First-principles data

Crystal; Case; Theory; Remark; Result
atomic H adsorbed on Ru(0001) precovered with 1.3 dmbd per nm²; 1.59 nm² cell, dmbd: 2,3-dimethylbutadiene; rev-vdW-DF2; -; "Bader charge on the adsorbate (net) -0.27 e; work-function difference between the surface with and without the adsorbate 0.05 eV; harmonic ν_max of the adsorbate 1083 1/cm"
MoBr adsorbed on Mo(110); -; rev-vdW-DF2; some starts fell apart, so it may be short-lived; "Bader charge on the adsorbate (net) -0.38 e; adsorption-induced work function shift Δφ for a surface area of 1.12 nm² per adsorbate -0.18 eV; harmonic ν_max of the adsorbate 227 1/cm"